formula	space group	system	theory	remark	electron effective mass m* [m0]
orthorhombic PtCs2Cl3F3	Fmm2	-	GGA-PBEsol	doubtful	1.13
monoclinic Ge5SiAsP5	Cm	-	PBE+D3(BJ)	doubtful	0.35
SrPbTiSnO6	F-43m	-	revPBE	-	0.42
Ga8AlInAs10	P-4	-	PBE+D3(BJ)	-	0.03
monoclinic ordered AlAs0.4P0.2Sb0.4	C2	-	WC	doubtful	0.32
triclinic ZrGeSi2N4O2	P1	-	GGA-PBE	doubtful	1.13
WMoO6	Pmn21	-	r2SCAN+rVV10	-	0.78
orthorhombic ordered BiSBr0.5Cl0.5	Pmn21	-	LDA	-	0.40
PbCdSSe	R3m	-	optB86b-vdW	-	0.21
orthorhombic ordered Ba0.5Sr0.5Hf0.5Ti0.5O3	Pmmm	-	AM05	-	0.63
monoclinic ordered Ga0.25Al0.75As0.5Sb0.25P0.25	Pm	-	GGA-PBEsol	doubtful	0.30
HfSnMoS6 (hafnium tin molybdenum sulfide)	-	two-dimensional (2D) nanosheet	GGA-PBEsol	doubtful: the gap is so narrow that the bands may be inverted	0.41